r²SCAN predicts that CdSnTeO<sub>6</sub> (P312, No. 149) has an electron effective mass of 0.20 m0.
HSE06 gives CsTeSe3 (P21/c) a computed lowest direct bandgap of 0.95 eV.
a calculation of effective masses (r2SCAN on HSE06+D3's structure, without spin-orbit coupling) predicts that bismuth sulfobromide (Pnma, No. 62) has a direction-averaged hole mass of 1.12 m0, an electron density-of-states effective mass of 1.46 m0, an electron effective mass in the lightest direction of 0.27 m0, an electron effective mass in the heaviest direction of 1.56 m0, an interband spacing to the next-higher band at the electron band edge of 0.36 eV and a hole DOS mass of 1.73 m0.
a fit to the RPA's screening (on r2SCAN's bands) predicts that thenardite-type cadmium orthosilicate has a screening wavenumber of 1.42 Å⁻¹.
r²SCAN predicts that Be<sub>7</sub>SiN<sub>6</sub> (Cm, No. 8) has a ΔE<sub>f</sub> of -1.23 eV/atom.
r2SCAN+rVV10 gives MgPt<sub>2</sub>ZnSn<sub>2</sub> (I-42d, No. 122) a solar absorption efficiency of a flat surface of 23 %.
r2SCAN+rVV10 gives Li<sub>4</sub>ZnSi<sub>2</sub> (R-3m, No. 166) a total magnetic moment per atom of 0.00 μB/atom.
HSE06 with spin-orbit coupling gives Zr<sub>2</sub>N<sub>2</sub>ICl (Pmmn, No. 59) an E<sub>g</sub>,dir − E<sub>g</sub> (HSE06+SOC) of 0.00 eV and a SOC-induced band gap narrowing (HSE06) of 0.13 eV.
r2SCAN+rVV10 predicts that YNiAl2 (Cmcm) has a total magnetic moment per atom of 0.00 μB/atom.
r²SCAN predicts that Si<sub>2</sub>P<sub>4</sub>O<sub>3</sub>F<sub>2</sub> (C2, No. 5) has a ΔE<sub>f</sub> of -1.98 eV/atom.
HSE06 gives Li<sub>5</sub>OBr<sub>3</sub> (Immm, No. 71) a computed lowest direct bandgap of 5.78 eV.
Experiment gives Nb2O5 (phase not stated) a band gap of 3.49 eV (approximate). HSE06 predicts that niobium pentoxide (P4<sub>1</sub>2<sub>1</sub>2, No. 92) has a computed band gap of 3.63 eV.
PBEsol, quasi-harmonic to first order gives Y<sub>2</sub>PaC<sub>2</sub>H<sub>3</sub> (R-3m, No. 166) an average linear thermal expansion coefficient at room temperature (PBEsol) of 9.3 10⁻⁶/K, a mean linear CTE (300–1000 K, PBEsol) of 11.6 10⁻⁶/K and an average Grüneisen parameter at room temperature (PBEsol) of 1.74.
r²SCAN predicts that Li4Au2InSn (R3m) has a computed band gap of 0.00 eV.
linear response in PBEsol gives HfTi<sub>2</sub>N<sub>3</sub> (P-3m1, No. 164) an electron-phonon mass enhancement parameter λ of 0.65.
r²SCAN gives CuW<sub>2</sub>N<sub>3</sub> (P6<sub>3</sub>/mmc, No. 194) a ρ of 12.17 g/cm³, an energy relative to competing phases of 58 meV atom⁻¹, an E<sub>coh</sub> of 6.11 eV/atom and a total DOS at the Fermi energy of 0.25 per eV per atom.